| formula | space group | system | method | remark | result |
|---|---|---|---|---|---|
| cubic copper | Fm-3m | freestanding 3.1-nm-thick (111)-oriented thin film, 15 atomic layers thick, top surface covered by an ordered nitrogen overlayer at 9 atoms nm⁻² | RPBE on rescaled r²SCAN geometries | not checked against measurements | E_ads per N atom (vs. ½ N2, negative = exothermic, ZPE excluded) 2.20 eV |
| hydroxylated α-cristobalite SiO2(101) (single silanols, 4.9 OH/nm²) | - | C atom (in a molecule with no bond to the surface; bonded to H, 2 C and Co; one of 5 alike) of intact adsorbed CoCp(CO)2, adsorption density 0.61 nm⁻² | PBEsol ΔSCF on r²SCAN+rVV10 geometries | not checked against measurements | core-level C 1s binding-energy shift (relative to C bonded to H, 2 C and Co in gaseous CoCp(CO)2) -0.07 eV |
| a free-standing (001) film of 6 cation layers cut from polar orthorhombic (Pca21) HfO2 | - | polar axis c, with 1 HF taken up on each face per 26 Å² cell, faces named by its polarization as cut | r²SCAN on r²SCAN+rVV10 geometries | not checked against measurements; the film left that phase as it relaxed, and what it became depends on the search; sensitive to the arrangement of H | E_vac(P+ face) − E_vac(P− face) 1.09 eV |
| ZnInGaO4 | R3m | P on In's site | DD-RSH-CAM | this charge state isn't settled | minimum P–O interatomic distance in charge state +2 1.76 Å; off-center displacement of P (charge state +2) 0.01 Å; minimum P–O interatomic distance in charge state +1 1.76 Å; off-center displacement of P (charge state +1) 0.01 Å |
| CN adsorbed on (110)-oriented, Al/Ni-terminated NiAl after prior adsorption of 10.7 O atoms per nm² | - | 0.94 nm² surface supercell | rev-vdW-DF2 | the surface itself rearranges | q_Bader(ads) -1.18 e; ΔΦ (after minus before adsorption) -0.08 eV; wavenumber of the stiffest harmonic adsorbate mode 1710 cm-1 |
| Y-doped polar orthorhombic (Pca2_1) HfO2 with Y on 6.25% of cation sites, compensating vacancies on 1.56% and uncompensated vacancies on 3.12% of the O sites | - | zero stress, one Hf30Y2O61 SQS supercell, coherent switching path through the t-phase | r²SCAN | not checked against measurements; an electronic state is unsure | activation barrier for ferroelectric switching 76.2 meV per formula unit; energy of the switched state relative to the initial state, with the dopant sites unchanged 28.0 meV per formula unit |
| the reaction Ti(CH3CH(CH3)O)* + H* → Ti* + CH3CH(CH3)OH* on Al-terminated γ-TiAl(110) | - | - | harmonic transition-state theory on RPBE//rev-vdW-DF2 | the saddle is only one stage's, and another may be higher; DFT didn't follow the whole path | log10 of the forward rate constant in s⁻¹ at 200 °C, per site at unit coverages -7.6; log10 of the forward rate constant in s⁻¹ at 300 °C, per site at unit coverages -3.9; log10 of the forward rate constant in s⁻¹ at 400 °C, per site at unit coverages -1.3; log10 of the reverse rate coefficient in s⁻¹ per surface site at 300 °C, for unit coverages of the reacting species 10.6 |
| wurtzite AlN doped with Y (16.7% of all cation sites), with the dopants filling adjacent c-planes in sequence | - | monodomain state, Al40Y8N48 cell at its equilibrium lattice parameters | PBEsol | the same calculation in r2SCAN+rVV10 missed its lab check | d33 piezoelectric coefficient 7.4 pm/V; d31 piezoelectric coefficient -3.1 pm/V; d15 piezoelectric coefficient -11.6 pm/V; effective d33,f of a film clamped by its substrate, along c 4.95 pm/V |
| polar orthorhombic (Pca21) HfO2 with Al on 18.8% of the cation sites and compensating vacancies on 4.69% of the O sites | - | stress-free, one quasi-random Hf26Al6O61 cell, single domain, axis 1 the long one and 3 along the polarization as counted from fluorite | PBEsol | not checked against measurements; the polar phase is strongly distorted | piezoelectric stress coefficient e33 -2.16 C m⁻²; piezoelectric stress coefficient e31 -1.62 C m⁻²; piezoelectric stress coefficient e32 -0.93 C m⁻²; piezoelectric stress coefficient e15 -0.13 C m⁻²; piezoelectric stress coefficient e24 0.64 C m⁻² |
| formation of [Hf(C4H3O6)(OH)3(H2O)]²⁻ and 2 H2O from [Hf(OH)6]²⁻ and C4H6O6 in aqueous solution | - | ligand, in any protonation state: L-tartrate | r²SCAN-D4/SMD//B3LYP-D4 with 12 explicit outer waters | not checked against measurements, and ωB97M-V/SMD's mean absolute error on binding constants is 1.8 log units; a structure keeps a stray imaginary mode | base-10 logarithm of the equilibrium constant at 25 °C 15.5 |
| the gas-phase oxidative addition RhH(CO)3 + SiH2Cl2 → RhH(SiH2Cl)Cl(CO)3 | - | - | ωB97X-D3(BJ) | - | Rh Hirshfeld charge (first reactant) 0.07 e; length of the reacting Si–Cl bond in the second reactant 2.04 Å; Mayer bond order of the reacting Si-Cl bond in the second reactant 1.18; Si Hirshfeld charge (reactant 2) 0.35 e |
| single rhodium adatom at a close-packed step of Mo(110) | - | - | transition-state theory on RPBE with r²SCAN+rVV10's prefactor | the same calculation in r2SCAN+rVV10 missed its lab check on barriers; the prefactor is assumed, and may be tenfold off | k_ex,down per path (T = 25 °C) 3.5e-05 s⁻¹; k_ex,down per path (T = 100 °C) 0.079 s⁻¹; k_ex,down per path (T = 250 °C) 530 s⁻¹; k_ex,down per path (T = 400 °C) 71000 s⁻¹ |
| SiO2 film on the Si(001) substrate | - | O dangling bond (backed by one Si) with Cl in place of the O (charge 0; 4.0 Å into the amorphous SiO2 from the interface; nearest its centre are Cl at 0.0 Å, Si at 2.0 Å and O at 2.9 Å) in a stack | PBEsol on HSE06 geometries | atoms' shifts narrowly missed their lab check; one small model of the interface | mean initial-state O 1s core-level shift (CLS) in binding energy due to the defect for 2 atoms at 3.6 Å from its centre 0.10 eV; defect-induced Si 2p core-level binding energy shift (initial-state approximation, single atom at 3.6 Å from the defect centre, lower-valued of 2 groups there) -0.12 eV; mean initial-state Si 2p core-electron binding energy shift (ΔCEBE) induced by the defect on 2 atoms lying 3.6 Å from its centre, the higher in value of 2 classes at that radius -0.03 eV; mean initial-state Si 2p core-level shift (CLS) in binding energy due to the defect for 2 atoms at 3.9 Å from its centre 0.10 eV; defect-induced initial-state O 1s CLS of a single atom at 3.9 Å from the centre of the defect -0.06 eV |
| rock salt AlN with Yb on 8.33% of the cation sites | - | stress-free, one quasi-random Al44Yb4N48 cell | r²SCAN+rVV10 | this method missed its lab check | energy relative to the wurtzite phase 314.7 meV per formula unit |
| gas-phase conversion of GeCl4 to GeCl3I via protonolysis by HI with release of HCl | - | - | ωB97M-V//ωB97X-D3(BJ) | - | ΔH of reaction at 298 K -6.3 kJ/mol; reaction Gibbs free energy (T = 100 °C, p = 1 bar) -10.0 kJ/mol; reaction Gibbs free energy (T = 200 °C, p = 1 bar) -10.7 kJ/mol; reaction Gibbs free energy (T = 300 °C, p = 1 bar) -11.4 kJ/mol; reaction Gibbs free energy (T = 400 °C, p = 1 bar) -12.1 kJ/mol |
| tricarbonyl(1,3-cyclohexadiene)ruthenium adsorbed on Si(100)-(2×1), with one H on each dimer atom | - | intact molecule, surface coverage 0.85 nm^-2 | r²SCAN+rVV10 | - | deformation energy of the surface 0.00 eV; adsorbate deformation energy 0.01 eV; E_int between the deformed adsorbate and surface -0.47 eV; dispersion component of the adsorption energy from the nonlocal correlation functional -0.39 eV |
| adsorbed BF3 on hydroxylated alpha-Al2O3(0001), 15.3 bridging OH/nm² | - | intact molecule, surface coverage 0.73 nm^-2 | r²SCAN+rVV10 | - | shortest adsorbate–surface B–O distance 1.54 Å; minimum H-bond length, surface O-H···F (H···acceptor distance) 1.84 Å; largest Δd(B-F) on adsorption 0.091 Å |
| CH3C(C)C(C)(CH3)O on the (0001) surface of ruthenium | - | - | optB88-vdW//rev-vdW-DF2 | the same calculation in rev-vdW-DF2 missed its lab check | formation energy relative to CH4(g), H2O(g) and H2(g) 5.19 eV |
| layer of NO adsorbed on the scandium/silicon-terminated (010) facet of ScSi (indexed with c < a < b) | - | 1.16 nm² surface supercell | rev-vdW-DF2 | not checked against measurements; the surface itself rearranges; the program warned about an electronic state | ΔE_ads per adsorbate (mean, 3.4 nm^-2, negative = exothermic) -3.44 eV |
| surface decomposition of NH2* to NH* + H* on the Al termination of Al3Ta(110) | - | - | harmonic transition-state theory on rev-vdW-DF2 | this method missed its lab check on barriers | base-10 logarithm of the forward reaction rate constant in s⁻¹ at 200 °C -0.4; base-10 logarithm of the forward reaction rate constant in s⁻¹ at 300 °C 2.0; base-10 logarithm of the forward reaction rate constant in s⁻¹ at 400 °C 3.7; log10 of the reverse rate coefficient in s⁻¹ per surface site at 300 °C, for unit coverages of the reacting species 4.0 |
| Pt5AgSi | P4/mmm | r2SCAN structure | LAK + Boltzmann transport with a constant relaxation time | the same calculation in r2SCAN missed its lab check on Hall coefficients for a constant mean free path; the mean Hall coefficient's sign depends on the scattering that is assumed; may not be converged | 295 K ordinary Hall coeff. (low field, B along a, − for electrons, + for holes) -0.702 ×10⁻¹⁰ m³/C; weak-field ordinary Hall constant at 295 K for a c-axis field (positive if hole-like) -1.46 ×10⁻¹⁰ m³/C; ordinary ⟨R_H⟩ (295 K, B → 0, orientation average) -0.956 ×10⁻¹⁰ m³/C |
| dissociative ionization of gaseous ZrF(OH)3 into Zr(OH)3 + F⁺ + 2 e⁻ by electron impact | - | - | r²SCAN-D4//ωB97X-D3(BJ) | not checked against measurements | thermodynamic threshold energy at 0 K 24.18 eV |
| glassy GeS2 | - | one He atom, most favorable site in one cell, center to nearest glass atom 3.29 Å before insertion, shortest contact after insertion 3.29 Å for He–S, no thermal motion | r²SCAN+rVV10 | a learned potential made the glass | largest harmonic wavenumber of the guest species with the host immobilized 120 cm-1; ω_harm of the guest (2nd highest mode, fixed host) 70 cm-1 |
| tin incorporated at one lattice site of the silicon plane that terminates the (112) surface of tetragonal WSi2 | - | - | rev-vdW-DF2 | this method missed its lab check on pure metals | energy to substitute tin for silicon, with solid α-tin and solid silicon as reservoirs -0.55 eV; energy of the impurity at this site relative to the same kind of site 4.4 Å deep (negative means more stable here) -2.55 eV |